Computed values

B2GP-PLYP-D3(BJ)//ωB97X-D3(BJ) run on gas-phase DEA channel Ir(SiH3)(CO) + e⁻ → Ir(CO) + SiH3⁻ (remark: not checked against measurements; includes a large, rough spin-orbit shift) finished: minimum energy thermochemically required for the reaction at 0 K = 1.78 eV
PBE0-D3(BJ)//ωB97X-D3(BJ) run on the gas-phase dissociative electron attachment e⁻ + nBuNH2 → NH2CH2CH2 + C2H5⁻, parent molecule: butylamine (remark: not checked against measurements) finished: minimum energy thermochemically required for the reaction at 0 K = 3.98 eV
B2GP-PLYP-D3(BJ)//ωB97X-D3(BJ) run on reaction SiCl2I2(g) + e⁻ → SiClI2⁺(g) + Cl(g) + 2e⁻ (remark: not checked against measurements) finished: minimum energy thermochemically required for the reaction at 0 K = 11.68 eV
B2GP-PLYP-D3(BJ)//ωB97X-D3(BJ) run on dipolar dissociation (DD) channel e⁻ + BF2(OH) → F⁻ + [BF(OH)]⁺ + e⁻ (gas phase) (remark: not checked against measurements) finished: minimum energy thermochemically required for the reaction at 0 K = 11.44 eV
ωB97M-V//ωB97X-D3(BJ) run on the gas-phase dissociative electron attachment e⁻ + GaMe(OAc) → Ga(OAc)⁻ + CH3 (remark: not checked against measurements) finished: minimum energy thermochemically required for the reaction at 0 K = 1.06 eV
PBE0-D3(BJ)//ωB97X-D3(BJ) run on the gas-phase ion-pair formation e⁻ + Hf(OMe)4(NCMe) → Hf(OMe)4⁻ + MeCN⁺ + e⁻, NCMe: acetonitrile (remark: not checked against measurements) finished: minimum energy thermochemically required for the reaction at 0 K = 12.77 eV
CCSD(T)//ωB97X-D3(BJ) run on dissociative electron ionisation of an isolated Mo(O)H molecule giving neutral MoH, O⁺ and 2 outgoing electrons (remark: not checked against measurements; some of this molecule's thresholds have a large triples correction) finished: minimum energy thermochemically required for the reaction at 0 K = 19.48 eV
B2GP-PLYP-D3(BJ)//ωB97X-D3(BJ) run on gas-phase ion-pair formation e⁻ + AlMe(PH3) → Al(PH3)⁺ + CH3⁻ + e⁻ (remark: not checked against measurements) finished: minimum energy thermochemically required for the reaction at 0 K = 8.14 eV
CCSD(T)//ωB97X-D3(BJ) run on gas-phase dissociative ionization e⁻ + In(allyl)Me2 → InMe2 + allyl⁺ + 2 e⁻ (remark: not checked against measurements) finished: minimum energy thermochemically required for the reaction at 0 K = 10.23 eV
B2GP-PLYP-D3(BJ)//ωB97X-D3(BJ) run on the gas-phase dissociative ionization e⁻ + BCl(NMe3) → BCl⁺ + NMe3 + 2 e⁻ (remark: not checked against measurements) finished: minimum energy thermochemically required for the reaction at 0 K = 10.29 eV
CCSD(T)//ωB97X-D3(BJ) run on gas-phase ion-pair formation e⁻ + HfEtCl → HfCl⁺ + C2H5⁻ + e⁻ (remark: not checked against measurements; the spin-orbit correction may lower a closed shell slightly too much) finished: minimum energy thermochemically required for the reaction at 0 K = 10.23 eV
PBE0-D3(BJ)//ωB97X-D3(BJ) run on dissociative attachment of a free electron to InH2Br (gas phase, products InH2⁻ and Br) (remark: not checked against measurements) finished: minimum energy thermochemically required for the reaction at 0 K = 2.34 eV